{"formula": "cubic GaP (gallium phosphide)", "sg": "F-43m", "case": "nickel on the gallium sublattice at the Ga-core 30° Shockley partial dislocation, Burgers vector 1/6⟨112⟩, line along ⟨110⟩, glide plane (111), core structure: glide set, with its core atoms paired along the line, one defect per 15.4 Å of line", "xc": "DFT-r2SCAN", "remark": "this method missed its lab check in Si", "dislocation binding energy with the Fermi level at the middle of the band gap, positive if attractive, defect charge -1 in the bulk and 0 at the dislocation core [eV]": 0.40, "binding energy to the dislocation in charge state 0 (positive = attractive) [eV]": 0.85, "binding energy to the dislocation in charge state -1 (positive = attractive) [eV]": 0.00}
{"formula": "hexagonal SiC (silicon carbide)", "sg": "P6₃mc", "case": "substitutional Si on the C site at the Si core of the vacancy Frank partial, 4H polytype, b = 1/4[0001], ξ along ⟨11-20⟩, faulted (0001) plane, lowest-energy core among those searched, 12.3 Å line length per defect", "xc": "DFT-r2SCAN", "remark": "this method missed its lab check in Si; the clean core has a lower form, which was corrected for; the core shifts or is rebuilt, so it depends on the defects' spacing", "binding energy to the dislocation in charge state 0 (positive = attractive) [eV]": 4.07}
{"formula": "cubic Si (silicon)", "sg": "Fd-3m", "case": "niobium on the silicon site at the undissociated 60° dislocation, Burgers vector 1/2⟨110⟩, line along ⟨110⟩, glide plane (111), core structure: glide set, with a 5/7 ring and its core atoms paired along the line, one defect per 15.4 Å of line", "xc": "DFT-r2SCAN", "remark": "this method missed its lab check", "binding energy to the dislocation (positive = attractive) at a Fermi level 0.21 eV above the VBM [eV]": 1.88, "binding energy to the dislocation (positive = attractive) at a Fermi level 0.34 eV above the VBM [eV]": 1.75}
{"formula": "cubic GaAs (gallium arsenide)", "sg": "F-43m", "case": "Ga-core undissociated 60° dislocation with P on the As site,, Burgers vector 1/2⟨110⟩, line along ⟨110⟩, glide plane (111), core structure: glide set, with a 5/7 ring and a single period, one defect per 16.0 Å of line", "xc": "DFT-r2SCAN", "remark": "this method missed its lab check in Si", "binding energy to the dislocation in charge state 0 (positive = attractive) [eV]": 0.13}